| Compound | System | Theory | Remark | Result |
|---|---|---|---|---|
| the reaction Ti(CH3CH(CH3)O)3* → Ti(CH3CH(CH3)O)2* + CH3CH(CH3)O* on Al-terminated γ-TiAl(110) | - | harmonic transition-state theory on optB88-vdW//rev-vdW-DF2 | the same calculation in rev-vdW-DF2 missed its lab check on barriers; the program warned about an electronic state | log10(kf/s⁻¹) at 200 °C 2.7; log10(kf/s⁻¹) at 300 °C 4.3; log10(kf/s⁻¹) at 400 °C 5.5; log10(k_rev/s⁻¹) at 300 °C, per site at unit coverages 8.8 |
| free pair of neutral argon and germanium atoms | lowest electronic state found, head-on collision, by centre-of-mass energy | scalar-relativistic ωB97M-V | not checked against measurements | distance of closest approach r0 at E = 1000 eV 0.519 Å; distance of closest approach r0 at E = 3000 eV 0.345 Å |